Calculated properties

Pb3ZnS3Te (R3m) by r2SCAN meta-GGA (remark: without LO-TO splitting) => maximum zone-center phonon frequency (no LO-TO splitting) 297 cm^-1
hexagonal Ta₂N (P6₃/mmc), constrained to the Mo₂N lattice by r2SCAN meta-GGA (remark: without LO-TO splitting) => maximum zone-center phonon frequency (no LO-TO splitting) 713 cm^-1
monoclinic TiTeSe₄ (C2/m), constrained to the ZrTeSe₄ lattice by r²SCAN+D3(BJ) (remark: without LO-TO splitting) => maximum zone-center phonon frequency (no LO-TO splitting) 245 cm^-1
rhombohedral Cd₅SSeTe₃ (R3m) by r2SCAN meta-GGA (remark: without LO-TO splitting) => maximum zone-center phonon frequency (no LO-TO splitting) 270 cm^-1
tetragonal SnW₂P (P4mm) by HSEsol (remark: without LO-TO splitting) => maximum zone-center phonon frequency (no LO-TO splitting) 359 cm^-1
Al2Se5 (C2/m), -1% uniaxial strain along [010] by rVV10 (remark: without LO-TO splitting) => maximum zone-center phonon frequency (no LO-TO splitting) 428 cm^-1
MgPtPd2 (P4/mmm), -1% biaxial strain in the (001) plane by HSE12s (remark: without LO-TO splitting) => maximum zone-center phonon frequency (no LO-TO splitting) 253 cm^-1
A15 V3Pt (Pm-3n), +1.5% uniaxial strain along [110] by MEAM (force field) (remark: without LO-TO splitting) => maximum zone-center phonon frequency (no LO-TO splitting) 268 cm^-1